Simulation summary

| compound | system | functional | remark | Si 2p3/2 binding energy shift with respect to Si bound to 2 N and 2 C in gas-phase bis(dimethylamino)dimethylsilane [eV] |
|---|---|---|---|---|
| ZrO₂(1̄11) (monoclinic, hydroxylated, bridging OH at 4.5 nm⁻²) | Si atom (bonded to 2 N and 2 C) of intact adsorbed SiMe2(NMe2)2, coverage 0.75 per nm² | PBEsol ΔSCF on r²SCAN+rVV10 geometries | not checked against measurements; a bond of the surface opens | 0.29 |